Simulation summary

r2SCAN gives ZrSnS2 (space group P63/mmc) a formation enthalpy of -1.23 eV per atom.
r2SCAN gives Ce3 Pt3 Sb4 (space group I-43d) a formation enthalpy of -1.18 eV per atom.
r²SCAN+rVV10 gives Ba1 F3 H1 Mg1 (space group Cmc2_1) a formation enthalpy of -3.16 eV per atom.
r2SCAN predicts that Be2 Ir1 Ti1 (space group Fm-3m) has a formation enthalpy of -0.60 eV per atom.
PBE gives Li1 Sb1 Sn1 (space group F-43m) a formation enthalpy of -0.22 eV per atom.
r2SCAN gives ScGaS2 (space group R-3m) a formation enthalpy of -1.41 eV per atom.
r²SCAN+rVV10 predicts that AgBrCl6 (space group R-3) has a formation enthalpy of -0.10 eV per atom.
r²SCAN+rVV10 predicts that NaAlBr4 (space group Cmcm) has a formation enthalpy of -1.43 eV per atom.